First-principles data

At the B3LYP-D4/C-PCM with 12 explicit outer waters level, aqueous [Co(C2H3N3)(H2O)5]³⁺ (octahedral, singlet, ligand bound by 1 ring N, protonated at ring N; ligand, in any protonation state: 1,2,4-triazole) shows an average distance from cobalt to the nitrogen donor in the ligand's ring of 1.910 angstrom, a ⟨r(Co–OH2)⟩ of 1.924 angstrom, a H-bond count with outer waters (solute as donor) of 10 and a total number of HBs accepted from the outer solvating waters of 1.
At the HSE06-D3(BJ)//r2SCAN+rVV10 with a ωB97M-V cluster correction level, the reaction B2H6(g) → BH3* + BH3(g) (dissociative adsorption; one BH3 stays on the Ga atom) at the two atoms of one dimer (bare Si and bare Ga) on otherwise H-covered Si(001) with a (2×1) reconstruction (A = 2.36 nm² per surface cell) (remark: not checked against measurements) shows an E_ads before reaction (negative = bound) of -0.39 eV and a net reaction energy including product desorption, from separated reactants to separated products of 0.36 eV.